First-principles data

DFT-r2SCAN run on ZnAlON (Pmc21), (010) surface finished: valence band maximum below the vacuum level = 5.7 eV
DFT-r2SCAN run on cubic Mn6FeGaN2 (Fm-3m, no. 225), (111)-oriented surface finished: surface energy per unit area = 1.8 J/m²
r2SCAN+rVV10 run on cubic NaCaP (F-43m, no. 216), (110)-oriented surface finished: surface energy per unit area = 0.8 J/m²
r2SCAN+U run on Li5Cu2Fe5O12 (C2) finished: enthalpy of formation = -1.7 eV per atom
DFT-r2SCAN run on N-phase sodium niobium oxide finished: enthalpy of formation = -2.7 eV per atom; vs observed: NaNbO3 (rhombic, Pbcm): formation enthalpy = -1325 kJ/mol (298 K)
DFT-r2SCAN run on Mn3O4 (Pbcm) finished: bulk modulus = 162 GPa; vs observed: bulk modulus = 166.6 GPa (high-pressure marokite type, powder, isothermal, zero-pressure value from 10-39 GPa data, derivative assumed 4, static compression)
r2SCAN+rVV10 run on CrCl2F (C2/m) finished: modulus of elasticity in shear = 10 GPa, elastic modulus = 27 GPa
DFT-HSE06 run on cubic lithium zinc phosphide (LiZnP) (F-43m, no. 216) finished: calculated band gap E_g = 2.1 eV; vs observed: band gap = 2.04 eV (direct)
r2SCAN+rVV10 run on ZrSnTe4 (Cmc21) finished: calculated band gap E_g = 0.3 eV
DFT-r2SCAN run on ScWTc2 (Fm-3m) finished: crystallographic density D_x = 11.29 g/cm3, signed distance to the hull of all other phases (positive above) = 4 meV atom⁻¹, energy of cohesion = 6.37 eV per atom, Fermi-level density of states = 0.93 per eV per atom
DFT-r2SCAN run on orthorhombic Fe4Ni (Fmmm, no. 69), (117)-oriented surface finished: surface energy per unit area = 2.5 J/m²
DFT-r2SCAN run on monoclinic La2PtZn (P21/m, no. 11) finished: enthalpy of formation = -0.8 eV per atom
DFT-r2SCAN run on cubic La2Rh6B (Fm-3m, no. 225) finished: magnetic moment = 0.0 μB/atom
DFT-r2SCAN run on tetragonal TbCoGa4Ge (P4/mmm, no. 123) finished: enthalpy of formation = -0.4 eV per atom
r2SCAN+rVV10 run on Sr3P4 (Fdd2) finished: modulus of elasticity in shear = 30 GPa, elastic modulus = 75 GPa
DFT-r2SCAN run on Fe3Si2 (R-3m) finished: magnetic moment = 0.0 μB/atom